DFT results

the gas-phase reaction SnH3(OEt) → SnH4 + MeCHO | PBE0-D3(BJ) (remark: not checked against measurements) | reaction enthalpy at 298 K 77.6 kJ/mol | reaction entropy at 298 K and 1 bar 141 J/(mol K)
dimer-reconstructed Si(100)-(2×1) surface with each dimer atom capped by one H, etch step H2O2(g) → H2O (near the surface, with no covalent bond to it) + O (on its neighbour Ge and a further Si), with the surface's Ge-Si parted (the first reaction of H2O2 near the Si-Ge back bond of (*Ge)(*Si)(*SiH)SiH; Ge in place of one of the site's Si neighbours), 1.18 nm² supercell | rev-vdW-DF2//r2SCAN+rVV10 (remark: not checked against measurements) | adsorption energy before reaction (negative if bound) -0.26 eV | reaction energy referenced to the separated reactants -3.93 eV
hcp ruthenium(0001) / CsCl-structured RuAl(110), bottom-up, matched 10:5 in-plane cells, ≤ 2.5% lattice strain, aligned close-packed directions | PBEsol + Landauer transport (remark: the same calculation in r2SCAN missed its lab check on sharp joins of pure metals; an idealized interface) | resistance-area product 1.10 fΩ m² | mean electron reflection probability for incidence from the lower Ru 66.1 % | mean electron reflection probability, upper RuAl side 58.4 % | Landauer G/A 0.5668 ×10¹⁵ S/m²
thermal atomic layer deposition of Rh on Rh(111) from Rh(CH2CHCH2)3 and O3, with Rh(CH2CHCH2)3 dosed first, doses: 10 Pa for 2 s then 100 Pa for 10 s, with 5 s purges | a mean-field microkinetic model on rev-vdW-DF2 (worse than guessing on published processes) (remark: this model missed its lab check; depends on steps whose barriers are unknown; the model has no sink for the precursor's carbon, so any that stays limits growth; self-limited growth) | net Rh GPC at 200 °C 1.6 atoms/nm² | net Rh GPC at 300 °C 1.6 atoms/nm² | net Rh GPC at 400 °C 1.8 atoms/nm²
rutile-type TiO2, (101) film at -0.5% biaxial strain, space group P21/c, the ideal rutile cell's axes | r2SCAN+rVV10 (remark: this method missed its lab check; r2SCAN+rVV10 missed a lab check of how strain shifts anatase's soft mode; undoped rutile TiO2 comes out much too soft) | polar soft-mode frequency ω_SM along a 112 1/cm | ω_soft (E ∥ b) 123 1/cm | soft phonon frequency for polarization along c 112 1/cm | soft-mode share of the a-axis lattice permittivity 0.49 | soft-mode fraction of the ionic dielectric constant along b 0.96 | c-axis soft-mode contribution normalized to the c-axis ionic dielectric constant 0.63
layer-ordered Si-doped m-HfO2 (P21/c, 12.5% of cations, consecutive cation planes filled in turn normal to the polar phase's a direction), Hf28Si4O64 supercell, zero stress | DFT-LDA | direction-averaged clamped-strain static permittivity 17.3 | smallest principal component of the clamped static dielectric tensor 14.5 | second-largest principal static permittivity at constant strain 18.0 | maximum principal static dielectric constant, strain-clamped 19.3
α-Al2O3 [R-3c], C on Al's site next to F on O's site, in its lowest form at each charge | DD-r2SCAN (remark: not checked against measurements) | P_min (q = +2, E_F at VBM), lowest principal value of the elastic dipole tensor P_ij (P > 0 for expansion) -6.3 eV | middle of the three eigenvalues of the elastic dipole P, charge state q = +2, Fermi level pinned at the VBM, P > 0 for expansion -4.7 eV | largest elastic dipole eigenvalue at charge +2, Fermi energy at the valence-band maximum (positive if the lattice expands) 23.1 eV
the Rh vacancy on Si-terminated MnP-type RhSi(001), ideal cut, lowest-energy termination | r²SCAN (remark: not checked against measurements; may depend on the cell's size; may not be converged with the cell's size; this ideal face wouldn't be stable in equilibrium) | effective formation energy (stoichiometric bulk reference, 300 °C) -0.31 eV
La-doped wurtzite GaN with La on 33.3% of cation sites, (0001) layer biaxially strained by -2%, one Ga32La16N48 quasirandom cell, no configurational averaging | r²SCAN (remark: not checked against measurements) | a lattice parameter 3.376 Å | unit-cell edge c 5.635 Å
gaseous NiOI, name: iodooxonickel | PBE0-D3(BJ)//ωB97X-D3(BJ) (remark: not checked against measurements; lacks the spin-orbit correction) | adiabatic ionisation energy to the rearranged cation 9.45 eV
A-lanthanum(III) oxide, nitrogen–vacancy defect pair (NO–VLa), charge +1, spin 1/2, on the O site with 4 La at a mean 2.39 Å, about C1 symmetry, nucleus: O with 1 N at 1.37 Å and 3 La at 2.55 to 2.58 Å, 1.37 Å from the atom with the most spin | PBEsol on HSE06 geometries | ¹⁷O isotropic hyperfine coupling constant -5.11 MHz | anisotropic part b of the ¹⁷O hyperfine interaction (A∥ = a_iso + 2b) -24.4 MHz | ¹⁷O nuclear quadrupole coupling e²Qq/h -10.4 MHz | spin-up minus spin-down electron count in the atom's Voronoi cell 0.146 electrons
OH-terminated amorphous SiO2 (4.1 OH nm⁻²), reaction Ru(tmm)(CO)3 → Ru(tmm)(CO)2* + CO (Ru(tmm)(CO)3 = tricarbonyl(trimethylenemethane)ruthenium) at a full inhibitor layer of (dimethylamino)trimethylsilane (bound by SiMe3(NMe2) + H* → SiC3H9* + C2H7N; 2.8 per nm²), surface cell area 1.45 nm² | r2SCAN+rVV10 (remark: not checked against measurements; from a constrained structure, not a true saddle; one patch of a glass that a learned potential made; the slab has a lower form) | ΔE_TS (vs. separated reactants) 2.83 eV | reaction barrier from the adsorbed state 3.35 eV | transition-state destabilization by the inhibitor (positive if raised), inhibited minus uninhibited surface at their respective best sites 1.79 eV
HfAl2O5 (amorphous), reaction Al-O + H2O → Al-OH + H-O of one molecule with one Al-O bond, at a representative 1.77 Å Al–O bond, with the attacked Al coordinated by 4 O, and the leaving O by 2 Al and 1 Hf at 113° and 142° to that bond | r2SCAN+rVV10 (remark: a learned potential made the glass; other bonds change too; rough, as the saddle's unstable mode wasn't resolved; the attacked bond doesn't fully break; a higher saddle may lie on the way) | transition-state ΔZPE with respect to the free molecule and the bare glass 0.03 eV
bare NiAl(110), surface Al atom (bonded to 6 Ni and 4 Al, and to I of the adsorbate; 0.1 Å below the adsorbate-free surface's top heavy atom; one of 4 alike) beside reacted SiI4 (split into Si (on Al and Ni) and 4 × I (on Al and Ni)), coverage 1.08 per nm² | RPBE ΔSCF on r2SCAN+rVV10 geometries (remark: its lab check passed, but had no case like this; its calibration, in a metal, may not carry over; other products may be lower) | binding energy of the Al 2p3/2 photoemission line (zero at the Fermi level, calibrated using one measured line) 72.73 eV
amorphous Si3N4 surface with 4.3 NH2 nm⁻² and 4.3 NH nm⁻², reaction N-H* + MoO2Cl2 → N-MoO2Cl* + HCl at a full inhibitor layer of benzenethiol (bound by PhSH + NH2* → C6H5S* + NH3; 3.4 per nm²), less one molecule per cell,, lateral cell area 1.16 nm², under 10 Pa of gas | transition-state theory on ωB97M-V//r2SCAN+rVV10 (remark: not checked against measurements; its edge-sharing tetrahedra may be unusually reactive; one patch of a glass that a learned potential made; other bonds change too; the slab has a lower form; with estimated vibrations) | lg(k_rev/s⁻¹), T = 400 °C 5.1 | k_B T² d ln k_des/dT for the gaseous product at 400 °C 0.66 eV | log10 of the first-order rate constant for desorption of the gaseous product in s⁻¹ at 400 °C 10.1
dissociative electron capture by gaseous SnH2(CO) to give SnH(CO) + H⁻ | B2GP-PLYP-D3(BJ)//ωB97X-D3(BJ) (remark: not checked against measurements) | thermodynamic threshold energy at 0 K 1.95 eV
gaseous Co(acnac)2, acnac: 4-methylamino-3-penten-2-onato | ωB97M(2)//PBE0-D3(BJ) (remark: a ground state's spin is unsure) | energy of the doublet relative to the quartet -7.0 kJ/mol
HZO (HfZrO4) [Pc, no. 7], vacancy–hydrogen defect pair (V_O–H_i), ordered phase of the alloy, minimum-energy defect configuration at each q | DD-r2SCAN (remark: not checked against measurements) | relaxation volume ΔV_rel of the -3 charge state, Fermi energy at the valence band edge 4.5 Å^3 | charge-state -3 relaxation volume, Fermi level pinned to the conduction band edge -2.0 Å^3 | biaxial strain coefficient of the formation energy ((001) plane, tensile strain positive) in charge state -3, Fermi energy at the valence-band maximum 23 meV/% | formation energy change per unit tensile strain under [100] uniaxial stress, q = -3, E_F at the valence band maximum 96 meV/%
the gas-phase dissociative electron attachment e⁻ + ZnH(NEt2) → ZnH + NEt2⁻ | r2SCAN-D4//ωB97X-D3(BJ) (remark: not checked against measurements) | thermodynamic threshold energy at 0 K 2.27 eV
a-Ga2O3, Ga atom (neighbours O at 1.84, 1.85, 1.86 and 1.95 Å; nearest metal Ga at 2.94 Å; 2.07 Å from the defect) at an O vacancy (charge +1; the missing O was bonded to 4 Ga; nearest metals Ga at 1.7 Å, Ga at 2.1 Å, Ga at 2.2 Å, Ga at 2.3 Å and Ga at 3.3 Å) | r²SCAN (remark: a learned potential made the glass; this form is never the stable one in HSE06) | spin-up minus spin-down s-electron count in the atomic PAW sphere 0.007 electrons | p component of the local spin magnetization in the PAW sphere 0.010 electrons | l = 2 spin population in the atom's PAW augmentation sphere 0.009 electrons
molybdenum phosphide (MoP) [P-6m2, no. 187], suspended (0001)-oriented film, 4.93 nm in thickness,, 31 atomic planes, both outermost planes Mo, [1-100] transport at 300 K | PBEsol on rescaled r2SCAN geometries (remark: not checked against measurements) | Sharvin conductance per width G_Sh/W at a Fermi-level offset of -0.2 eV 38.3 G₀/nm | Sharvin conductance per width G_Sh/W at a Fermi-level offset of -0.1 eV 38.8 G₀/nm | Sharvin conductance per width G_Sh/W at a Fermi-level offset of +0.1 eV 36.7 G₀/nm | Sharvin conductance per width G_Sh/W at a Fermi-level offset of +0.2 eV 35.8 G₀/nm
ruthenium aluminide (RuAl) [Pm-3m, no. 221], random substitution of ruthenium by copper, Ru-site fraction 6%, overall site fraction 2.8/100, no phonons, direction-averaged | PBEsol + Kubo-Greenwood (remark: not checked against measurements) | residual electrical resistivity 11.8 μΩ·cm | residual resistivity per unit defect concentration 4.2 μΩ cm per % of sites
substrate-free ultrathin HfO2 film (polar orthorhombic Pmn21 parent phase, (110) orientation, 4 cation layers), clean slab, indexed to a 3.4 × 5.1 × 3.8 Å bulk cell | HSE06 on r2SCAN+rVV10 geometries (remark: this method missed its lab check; the k-mesh can miss a band edge) | ionization energy from the bulk VBM averaged over both surfaces 7.88 eV
dissociation of adsorbed SiH2OH into adsorbed SiHOH and H on Ru(0001) | RPBE//rev-vdW-DF2 (remark: a bond is so stretched that an adsorbate may be little more than its pieces) | forward activation barrier from the adsorbed reactant 0.01 eV